Crystal  Symmetry  Theory  Remark  Result
Mo2ZnB2  P4/mbm  r2SCAN meta-GGA  -  volume 10.9 Å³ per atom
Al₁₅Lu₁₇O₄₈  R-3  r2SCAN meta-GGA  -  electron self-trapping energy 0.38 eV; depth of the self-trapped electron's level 1.62 eV; depth of the level of an electron self-trapped on Lu 1.62 eV
(123) copper metaborate surface  I-4  r2SCAN+U  may be polar  surface energy 0.96 J/m²
Al₆MgGeN₈  P2₁  HSEsol  -  calculated band gap 4.93 eV